First-principles data

Formula; Space group; Case; Functional; Remark; Result
BaMn₂SnO₆; P4/mmm, no. 123; at 3 GPa; GGA-PBEsol; -; volume per atom 11 Å³/atom
ordered GeTe₀.₅Se₀.₅; Pmc2₁, no. 26; ε_biax = +2.4% in the (001) plane, all other strains zero; HSE; -; calculated lowest direct band-gap energy E_dir 1.134 eV
HfGeSi₄N₈; Pm, no. 6; -; GGA-PBE; -; "harmonic average of the effective mass of holes over crystal directions 1.219 m0; VRH shear modulus G 61.08 GPa; polycrystalline Young's modulus (Hill) 165.7 GPa; Hill-averaged Poisson ratio 0.357; polycrystalline longitudinal sound velocity 7.632 km/s"
VCr₇Co₄As₁₂; Pm, no. 6; -; GGA-PBE; -; net magnetic moment μ 0.1 μ_B/atom
ZrBeSi; P63/mmc; -0.75% biaxial strain in the (10-10) plane; CHGNet 0.3.0 (machine-learned potential); without LO-TO splitting; highest-frequency Γ mode without LO–TO splitting 492 1/cm
LiZn₂; P6/mmm, no. 191; -; GGA-PBEsol; -; "mass density 5.314 g cm⁻³; mean nearest-neighbour distance 2.550 Å; lattice parameter a 4.342 Å; c 2.635 Å; average of the 11 shortest interatomic distances from the Zn site 2.708 Å"
MgZn2S3; P3m1; -; MACE-MPA-0+D3(BJ) (machine-learned potential); -; formation energy -1.1 eV/atom
ordered Ge₀.₈₇₅Si₀.₁₂₅; P3m1, no. 156; -; DFT-LDA; -; volume per atom 21 Å³/atom